Calculated properties

Formula	System	Method	Remark	Reaction energy of the conversion [eV]
bare MgO(100)	reaction Mg* + TiF4(g) → [1 Ti in Mg's place, with 2 F adsorbed]* + MgF2(g) at a top Mg atom (originally bonded to 5 O), 1.41 nm² cell	r2SCAN+rVV10	not checked against measurements	1.01
bare (1̄11) surface of monoclinic ZrO₂	reaction Zr* + 2 Ga(CH3)3(g) → [2 Ga in Zr's place, with 2 CH3 adsorbed]* + Zr(CH3)4(g) at a top Zr atom (originally bonded to 6 O), 1.33 nm^2 surface supercell	rev-vdW-DF2//r2SCAN+rVV10	not checked against measurements	3.51
a-HfO₂ surface, no adsorbates	reaction Hf* + TiCl4(g) → [1 Ti in Hf's place]* + HfCl4(g) at a top Hf atom (originally bonded to 5 O), 1.19 nm^2 surface supercell	HSE06-D3(BJ)//r2SCAN+rVV10	not checked against measurements; one patch of a glass that a learned potential made	0.32
unmodified α-Al₂O₃(0001) surface	reaction Al* + WF6(g) → [1 W in Al's place, with 3 F adsorbed]* + AlF3(g) at a top Al atom (originally bonded to 3 O), 1.37 nm^2 surface supercell	HSE06-D3(BJ)//r2SCAN+rVV10	not checked against measurements; the new atom lies far from the old one's site	-3.76
clean w-ZnO(101̄0)	reaction Zn* + AlCl3(g) → [1 Al in Zn's place, with 1 Cl adsorbed]* + ZnCl2(g) at a top Zn atom (originally bonded to 3 O), 1.34 nm^2 surface supercell	rev-vdW-DF2//r2SCAN+rVV10	not checked against measurements	-2.37
clean anatase TiO₂ (101) slab	reaction Ti* + NbF5(g) → [1 Nb in Ti's place, with 1 F adsorbed]* + TiF4(g) at a top Ti atom (originally bonded to 5 O), 1.55 nm^2 surface supercell	ωB97M-V//r2SCAN+rVV10	not checked against measurements	-0.83
β-Ga₂O₃ (010), clean surface	reaction Ga* + HfCl4(g) → [1 Hf in Ga's place, with 1 Cl adsorbed]* + GaCl3(g) at a top Ga atom (originally bonded to 3 O), 1.37 nm^2 surface supercell	RPBE//r2SCAN+rVV10	not checked against measurements; the surface is metastable, as it has a lower form	-2.26
bare bixbyite In2O3(111)	reaction In* + SiF4(g) → [1 Si in In's place, with 1 F adsorbed]* + InF3(g) at a top In atom (originally bonded to 5 O), 1.78 nm² cell	HSE06-D3(BJ)//r2SCAN+rVV10	not checked against measurements	2.76